Computed values

The Cd_Hg^0 defect in orthorhombic ordered Cd0.25Hg0.25Zn0.5Te (Amm2) (32-atom supercell, elemental reference states) was studied in r2SCAN, where its formation energy equals -0.7 eV.
The I_Se defect (site 2 of 2) in rhombohedral Y8GaSe4S3 (R-3m) (1 of 8 replaced) was studied in PBEsol, where its electronic density of states near the Fermi level (within about 0.4 eV) equals 0.378 states/eV per atom.
monoclinic Ta2Re4W (C2/m) was studied in PBEsol, where its atomic volume equals 16 Å3/atom.
Within r²SCAN+rVV10, monoclinic Nb2RuSi2 (C2/m) is found to have a computed HOMO-LUMO gap of 0.000 eV.
Within r2SCAN, the (010) surface of YPtAg (Cmcm) (9.5 Å film) is found to have a surface formation energy of 1.6 J/m^2.
Within HISS, the (010) surface of Ca2HfPbO6 (P21/c) (5.8 Å film) is found to have an ionisation energy of 7.0 eV.
Li5CuO4 (C2/m) was studied in SevenNet-0 (machine-learned potential), where its bulk modulus B equals 65 GPa.
Within HSE06, tetragonal TiTa5Pt2 (P-4m2) is found to have a bulk modulus B of 235 GPa.
The (010) surface of CsRbO2Cl (Cm) (7.3 Å film) was studied in HSE06 (remark: doubtful: the cells may differ in a second way, such as a distortion that only some of them made, so their differences needn't come from the stated change), where its electronic density of states near the Fermi level (within about 0.2 eV) equals 0.693 states/eV per atom.
Measurements on Co (Fm-3m) find a mean surface energy of 2.282 J/m² (high temperature, near melting point). The (0001) facet of hexagonal cobalt (P6/mmm) (slab thickness = 3.2 Å) was studied in PBEsol+SOC, where its surface formation energy equals 2.7 J/m^2.
Within GAM, tetragonal Y3Ge2 (P4/mbm) is found to have a computed bandgap energy of 0.0 eV.
Within r2SCAN, the (100) facet of monoclinic Sc6CN2 (C2/m) (slab thickness = 6.9 Å) is found to have a vacuum work function of 2.7 eV.
Within r2SCAN, the V_Mo^0 defect in tetragonal Zr3MoRh2 (P4/mmm) (supercell size: 24 atoms) is found to have an electronic density of states near the Fermi level (within about 0.4 eV) of 0.722 states/eV per atom.
The (010) facet of orthorhombic Al2B3As3Sb2 (Imm2) (slab thickness = 7.5 Å) was studied in PET-MAD-S 1.6 (machine-learned potential) (remark: doubtful: the cells may differ in a second way, such as a distortion that only some of them made, so their differences needn't come from the stated change), where its surface formation energy equals 0.8 J/m^2.
Within r²SCAN+D3(BJ), the Se_I defect (next to 2 I) in triclinic SbI3Cl8 (P-1) (16.7% Se doping) is found to have a M_tot per cell of 1 μB and a largest atomic spin magnetic moment of 0.206 μB.
The (0001) surface of Cu2Sn3 (P63/mmc) (18.8 Å film) was studied in PBEsol, where its vacuum work function equals 4.3 eV.
The Zr_Lu defect in hexagonal lutetium trihydride (1 of 6 replaced) was studied in r2SCAN, where its energy of substitution equals 1.0 eV.
Within BLYP, the Au_Cu defect (6-fold site) in trigonal Ni4Cu3In3 (P-3m1) (1 of 9 replaced) (remark: doubtful: it includes the strain energy of another functional's geometry) is found to have an energy of substitution of 0.0 eV.
The (100) facet of tetragonal V8N (P42/mnm) (slab thickness = 8.6 Å) was studied in HISS, where its vacuum work function equals 4.8 eV.
Within HSE06, the (100) surface of W2Co3Pt4 (C2/m) (12.1 Å film) is found to have a net magnetization of 0.5 μB/atom.
Within r²SCAN+rVV10, Al substituting for Ni in NiAgCu2 (P4/mmm) (1 in 8) is found to have an energy of substitution of -1.3 eV.
Within EAM (force field), tetragonal PtPd4Au4 (I4/mmm) is found to have an atomic volume of 16 Å3/atom.
Within PBEsol, the (111) facet of cubic Mg2Rh6C (Fm-3m) (slab thickness = 13.6 Å) is found to have a vacuum work function of 4.8 eV.
Within r²SCAN+D3(BJ), the Hf_Y defect in tetragonal Y4SiSb2 (I-42d) (1 of 16 replaced) is found to have an electronic density of states near the Fermi level (within about 0.4 eV) of 0.758 states/eV per atom.